Q: What does r2SCAN give for an O atom (bonded to 2 In and 1 Zn at 1.94 to 2.07 Å) in non-crystalline In–Ga–Zn oxide with [In]:[Ga]:[Zn] = 4:1:1 (non-defective cell, melt-quench realization 1) (remark: such values missed their lab check; a learned potential made the glass)?
A: The quadrupole coupling C_Q of ¹⁷O is 1.74 MHz and the field-gradient asymmetry η is 0.39.

Q: What does r2SCAN give for an O atom (bonded to 1 In, 1 Ga and 1 Zn; 2.57 Å from the defect) at an O vacancy holding two H (charge +2; as one H on metal and a hydroxyl; the missing O was bonded to 2 Ga and 1 Zn; nearest metals Ga at 1.8 Å, Ga at 1.9 Å, Zn at 2.5 Å, Zn at 3.9 Å and Ga at 3.9 Å) in non-crystalline InGaZnO4 (remark: such values missed their lab check; a learned potential made the glass)?
A: The quadrupole coupling C_Q of ¹⁷O is 5.04 MHz and the field-gradient asymmetry η is 0.30.

Q: What does HSE06 on r2SCAN geometries give for an O atom (bonded to 2 Ga and 1 Zn; 2.68 Å from the defect) at an O vacancy holding one H (charge +1; as H on metal; the missing O was bonded to 1 In, 1 Ga and 2 Zn; nearest metals Ga at 1.7 Å, Zn at 2.1 Å, Zn at 2.3 Å, In at 2.8 Å and Ga at 3.5 Å) in non-crystalline In–Ga–Zn oxide with [In]:[Ga]:[Zn] = 1:3:2 (remark: such values missed their lab check; a learned potential made the glass)?
A: The quadrupole coupling C_Q of ¹⁷O is 5.20 MHz.

Q: What does LAK on r2SCAN geometries give for an O atom (bonded to 1 In, 1 Ga and 1 Zn; to 2 In, 1 Ga and 1 Zn without the defect; 2.85 Å from the defect) at an O vacancy holding one H (charge +1; as H on metal; the missing O was bonded to 1 In, 1 Ga and 1 Zn; nearest metals Ga at 1.7 Å, Zn at 1.9 Å, In at 2.9 Å, Zn at 3.5 Å and Ga at 3.5 Å) in amorphous In-Ga-Zn oxide (In:Ga:Zn = 1:2:1) (remark: such values missed their lab check; a learned potential made the glass; includes a lasting rearrangement of the glass)?
A: The quadrupole coupling C_Q of ¹⁷O is 2.71 MHz.

Q: What does HSE06 on r2SCAN geometries give for an O atom (bonded to 2 In and 1 Ga; 3.77 Å from the defect) at interstitial H (charge +1; as a hydroxyl; nearest metals Zn at 2.4 Å, Zn at 2.4 Å, In at 2.7 Å, In at 2.8 Å and In at 2.8 Å) in non-crystalline In–Ga–Zn oxide with [In]:[Ga]:[Zn] = 2:1:3 (remark: such values missed their lab check; a learned potential made the glass)?
A: The quadrupole coupling C_Q of ¹⁷O is 5.23 MHz.

Task: estimate the LAK on r2SCAN geometries result for an O atom (bonded to 3 Ga; 3.77 Å from the defect) at interstitial H (charge +1; as a hydroxyl; nearest metals Ga at 2.2 Å, Ga at 2.3 Å, Ga at 2.6 Å, Ga at 2.9 Å and Ga at 2.9 Å) in non-crystalline Ga2O3 (remark: such values missed their lab check; a learned potential made the glass; includes a lasting rearrangement of the glass).
Answer: quadrupole coupling C_Q of ¹⁷O 5.66 MHz

Task: estimate the LAK on r2SCAN geometries result for an O atom (bonded to 1 Ga and 3 Zn; 3.03 Å from the defect) at an O vacancy (charge +2; the missing O was bonded to 1 Ga and 3 Zn; nearest metals Zn at 2.0 Å, Zn at 2.5 Å, Zn at 2.7 Å, Ga at 2.8 Å and Ga at 3.1 Å) in non-crystalline In–Ga–Zn oxide with [In]:[Ga]:[Zn] = 1:3:6 (remark: such values missed their lab check; a learned potential made the glass; includes a lasting rearrangement of the glass).
Answer: quadrupole coupling C_Q of ¹⁷O 2.41 MHz

Q: What does r2SCAN give for an O atom (bonded to 4 In; to 3 In and 1 Zn without the defect; 3.42 Å from the defect) at interstitial H (charge -1; as a hydroxyl; nearest metals Ga at 2.4 Å, In at 2.4 Å, In at 2.7 Å, Ga at 2.9 Å and In at 2.9 Å) in amorphous In-Ga-Zn oxide (In:Ga:Zn = 5:1:3) (remark: such values missed their lab check; a learned potential made the glass; the structure isn't a minimum in HSE06; metals trap two of the electrons, and in HSE06 such forms are almost never as stable as charge +1; includes a lasting rearrangement of the glass)?
A: The quadrupole coupling C_Q of ¹⁷O is -2.03 MHz and the field-gradient asymmetry η is 0.81.

Q: What does r2SCAN with semicore states give for an O atom (bonded to 3 In and 1 Zn at 2.05 to 2.16 Å) in non-crystalline In–Ga–Zn oxide with [In]:[Ga]:[Zn] = 3:1:2 (non-defective cell, melt-quench realization 3) (remark: such values missed their lab check; a learned potential made the glass)?
A: The quadrupole coupling C_Q of ¹⁷O is 2.47 MHz.

Task: estimate the LAK on r2SCAN geometries result for an O atom (bonded to 3 Zn; 3.29 Å from the defect) at an O vacancy holding two H (charge +2; as one H on metal and a hydroxyl; the missing O was bonded to 2 In and 2 Zn; nearest metals In at 2.2 Å, In at 2.6 Å, Zn at 2.7 Å, Zn at 3.0 Å and In at 3.8 Å) in non-crystalline In–Ga–Zn oxide with [In]:[Ga]:[Zn] = 2:1:2 (remark: such values missed their lab check; a learned potential made the glass; the structure isn't a minimum in HSE06).
Answer: quadrupole coupling C_Q of ¹⁷O 4.55 MHz

Q: What does r2SCAN give for an O atom (bonded to 4 In; 3.75 Å from the defect) at interstitial H (charge -1; as a hydroxyl; nearest metals In at 2.6 Å, In at 2.7 Å, In at 2.7 Å, In at 2.8 Å and In at 2.9 Å) in non-crystalline In–Ga–Zn oxide with [In]:[Ga]:[Zn] = 10:1:1 (remark: such values missed their lab check; a learned potential made the glass; it may ionize in a larger cell; metals trap two of the electrons, and in HSE06 such forms are almost never as stable as charge +1; the sign means little, as η is near 1)?
A: The quadrupole coupling C_Q of ¹⁷O is 1.90 MHz and the field-gradient asymmetry η is 0.92.

Task: estimate the LAK on r2SCAN geometries result for an O atom (bonded to 3 In; 2.41 Å from the defect) at interstitial H (charge -1; as a hydroxyl; nearest metals In at 2.7 Å, In at 2.7 Å, In at 2.7 Å, In at 2.8 Å and In at 2.9 Å) in a-In-Ga-O (cation ratio In:Ga = 3:1) (remark: such values missed their lab check; a learned potential made the glass; it may ionize in a larger cell; metals trap two of the electrons, and in HSE06 such forms are almost never as stable as charge +1).
Answer: quadrupole coupling C_Q of ¹⁷O 4.36 MHz